Calculated properties

ilmenite-type MgSnO3 (space group R-3) | DFT-HSE06 | enthalpy of formation: -2.1 eV atom⁻¹
Ta7B2 (space group P2/m) | DFT-r2SCAN | enthalpy of formation: -0.3 eV atom⁻¹
monoclinic LaSc<sub>2</sub>N<sub>3</sub> (space group C2/m, monoclinic) | DFT-r2SCAN | enthalpy of formation: -1.9 eV atom⁻¹
monoclinic LaCu<sub>2</sub>InO<sub>5</sub> (space group Pc, monoclinic) | DFT-r2SCAN | enthalpy of formation: -1.8 eV atom⁻¹
monoclinic InC<sub>2</sub> (space group C2/m, monoclinic) | r2SCAN+rVV10 | enthalpy of formation: 0.0 eV atom⁻¹
TiCr2Ir3 (space group Cmcm) | DFT-r2SCAN | enthalpy of formation: -0.5 eV atom⁻¹
Zn2GeN2 (space group Pm) | DFT-r2SCAN | enthalpy of formation: -0.2 eV atom⁻¹
tetragonal Ni<sub>2</sub>Sb<sub>2</sub>Se<sub>5</sub> (space group I4/mmm, tetragonal) | r2SCAN+rVV10 | enthalpy of formation: -0.1 eV atom⁻¹
monoclinic HgTeS<sub>3</sub> (space group P2<sub>1</sub>/c, monoclinic) | DFT-r2SCAN | enthalpy of formation: 0.0 eV atom⁻¹
ZrO2 (space group Pbcn) | r2SCAN+U | enthalpy of formation: -3.8 eV atom⁻¹ [experimental value: ZrO2 (phase not stated): formation enthalpy = -258.2 kcal/mol (298 K)]
orthorhombic Ti<sub>3</sub>NbGe<sub>2</sub> (space group Amm2, orthorhombic) | DFT-r2SCAN | enthalpy of formation: -0.7 eV atom⁻¹
tetragonal Cu<sub>2</sub>ZnO<sub>4</sub> (space group I4<sub>1</sub>/amd, tetragonal) | r2SCAN+U | enthalpy of formation: -0.9 eV atom⁻¹